Computed values

PBEsol predicts that (Be, Zr)-codoped w-AlN with Be on 16.7% and Zr on 16.7% of cation sites (zero stress, one Al$_{32}$Be$_8$Zr$_8$N$_{48}$ special quasirandom structure (SQS)) has a low-frequency dielectric constant for E ⊥ c, clamped cell of 11.22 and an ε$_∥$(0) for E ∥ c at fixed strain of 17.57. r²SCAN predicts that a missing Sn atom next to Ta replacing Sn (VSn–TaSn) in rutile SnO$_2$ (in the q = -3 charge state) has an average partial charge from Bader analysis of 2 tin atoms 4.5 Å away from the defect center of 2.54 e, an average partial charge from Bader analysis of 2 tin atoms 4.6 Å away from the defect center of 2.56 e and a Bader atomic charge at a single Sn site (distance to defect centre: 4.9 Å) of 2.56 e.